Calculated properties

diaspore (HAlO2) (space group Pnma), (010) surface, 4.3 Å film | GGA-PBEsol | electron affinity: 4.7 eV
SiGe5N8 (space group No. 82) | GGA-PBE | arithmetic mean of the Voigt and Reuss shear moduli: 107.4 GPa | E_VRH: 271.9 GPa | elastic stiffness constant C11: 275.4 GPa | elastic stiffness constant C12: 151.7 GPa
AgAlCl4 (space group C2/m) | PBE+D3(BJ) | average spacing between neighboring layers: 5.669 angstrom
CoCuAl3 (space group No. 156) | SevenNet-l3i5 (machine-learned potential) | arithmetic mean of the Voigt and Reuss shear moduli: 54.70 GPa | E_VRH: 144.1 GPa | elastic stiffness constant C11: 205.2 GPa | elastic stiffness constant C12: 97.95 GPa | elastic stiffness constant C13: 83.01 GPa | elastic stiffness constant C33: 246.7 GPa
SnSi2N4 (space group P21/m) | PET-OMAD-S (machine-learned potential) | Debye temperature (elastic): 542.9 K
LiSnSb (space group Cmc21), (100) surface, 6.4 Å film | GGA-PBEsol | E_vac − E_VBM: 4.0 eV
RuCuAl4(100) (space group No. 97), 12.0 Å thick film | PET-OMat-S (machine-learned potential) | E_surf: 1.6 J m-2
Sn2SeTe (space group R-3m), In substituting for Sn, 1 in 14 | r²SCAN (remark: doubtful: it includes the strain energy of another functional's geometry) | energy of substitution: -0.1 eV
GaBSb2 (space group No. 156) | WC | DOS within ~0.4 eV of EF: 0.090 states/eV per atom
HfTiZr2O8 (space group I-42m), V substituting for Hf, 1 in 5 | r2SCAN+D3(BJ) (remark: doubtful: it includes the strain energy of another functional's geometry) | energy of substitution: 5.1 eV
Cd2HgSeTe2 (space group No. 156), As(Se), site fraction 1/4 | GGA-PBEsol | energy of substitution: 1.6 eV
Zn2As3I (space group No. 15) | PET-MAD-S 1.6 (machine-learned potential) | ΔHf: -0.3 eV atom⁻¹